Computed values

Q: What does r²SCAN give for BaSr2Si3O9 in P-1, triclinic?
A: The formation enthalpy is -3.26 eV atom⁻¹.

Q: What does r²SCAN give for La11Ni4Ag9 in Cmmm, orthorhombic?
A: The 4d orbital population per Ag atom (occupied states) is 9.7 and the mean energy of the filled silver 4d states measured from the Fermi level is -5.01 eV.

Q: What does r²SCAN give for Ag2Au4Zn9 in P-3m1, trigonal?
A: The width of the hyperbolic region is 0.00 eV and the avg. Im ε_inter for λ from 800 to 2500 nm is 37.

Q: What does r2SCAN+U+rVV10 give for Ni(HSeO3)2·4H2O in C2/c, monoclinic?
A: The average Bader volume per Ni atom is 8.7 Å^3, the average Bader volume per H atom is 1.6 Å^3, the average Bader volume per Se atom is 17.3 Å^3 and the average Bader volume per O atom is 16.7 Å^3.

Q: What does HSE give for tetragonal Ruddlesden-Popper Sr3Hf2O7?
A: The calculated minimum direct energy gap is 5.48 eV, the calculated band gap with SOC is 5.25 eV and the calculated minimum vertical band gap in the presence of SOC is 5.40 eV.

Task: estimate the r²SCAN result for SrMg11Pd in C2/m, monoclinic.
Answer: bulk resistivity times mean free path along the axis where the product is largest 15.7 ×10⁻¹⁶ Ω m²

Task: estimate the r2SCAN + spin-orbit coupling result for NbON in P21/m, monoclinic.
Answer: valence-band spin splitting 0.00 meV, valence-band linear Rashba/Dresselhaus spin-splitting coefficient 0.00 eV Å, spin splitting ΔCB 0.00 meV and conduction band spin splitting parameter αc 0.00 eV Å

Task: estimate the r²SCAN result for CaLu2O4 in Cmcm, orthorhombic.
Answer: stiffness coefficient c44 91.1 GPa, stiffness coefficient c55 29.1 GPa and stiffness coefficient c66 76.1 GPa

Q: What does HSE give for CsLi2ErI6 in R-3, rhombohedral (remark: 4f levels left out)?
A: The calculated electronic band gap is 4.41 eV.

Q: What does r2SCAN+rVV10 give for Na4P2Se6 in Cmce, orthorhombic?
A: The ρ is 3.40 g/cm³.

Task: estimate the r²SCAN result for ZrPd12Sn3 in P4/mmm, tetragonal.
Answer: mean atoms-in-molecules (AIM) charge on Zr 1.83 e, mean atoms-in-molecules (AIM) charge on Pd -0.37 e and mean atoms-in-molecules (AIM) charge on Sn 0.85 e

Task: estimate the r²SCAN result for V3AsO9 in Cc.
Answer: [10−1]-direction electron mass 1.8 mₑ, me* along b 2.6 mₑ and electron effective mass at 22° from [101] 3.5 mₑ

Task: estimate the r2SCAN+rVV10 result for CaBi3O4Br3 in I4mm, tetragonal.
Answer: electron eff. mass (ab plane) 0.24 mₑ and conduction-band effective mass along c 1.7 mₑ

Task: estimate the r2SCAN+rVV10 result for MgInBi2 in P4/mmm.
Answer: bulk resistivity times mean free path along the axis where the product is largest 14.0 ×10⁻¹⁶ Ω m²

Q: What does r²SCAN give for HfZrTiPd4As4 in Pm, monoclinic?
A: The hafnium electric field gradient (Vzz) is -8.42 ×10²¹ V/m², the (Vxx − Vyy)/Vzz at the Hf site is 0.24, the unsigned quadrupole coupling constant (QCC) of Hf is 686 MHz, the highest-frequency Hf NQR line is 146 MHz, the zirconium electric field gradient (Vzz) is 4.58 ×10²¹ V/m² and the (Vxx − Vyy)/Vzz at the Zr site is 0.81.

Task: estimate the HSE result for Zr3CSe3 in P21/m, monoclinic.
Answer: calculated electronic band gap 0.00 eV